Computed values

Compound & Space group & System & Functional & Formation energy [eV per atom] \\
\hline
Zr3Hg & Pm-3n & - & r²SCAN & -0.22 \\
Ag3F5 & C2/m & - & r²SCAN & -1.27 \\
Ba$_4$GeAs$_2$P$_2$ & P-43n, No. 218 & random mixed crystal & r2SCAN+rVV10 & -1.18 \\
PdAu$_2$F$_8$ & P2$_1$/c, No. 14 & - & r²SCAN & -1.27 \\
GeSi$_2$As$_3$ & C2/m, No. 12 & - & r2SCAN+rVV10 & -0.09 \\
Mg0.889Zn0.111Te & F-43m & random alloy & r2SCAN+rVV10 & -0.97 \\
Cd$_{0.133}$Pb$_{0.867}$S & Fm-3m, No. 225 & random mixed crystal & r2SCAN+rVV10 & -0.67 \\
In$_2$Si$_{0.2}$Ge$_{1.8}$O$_7$ & C2/m, No. 12 & random mixed crystal & r²SCAN & -1.90 \\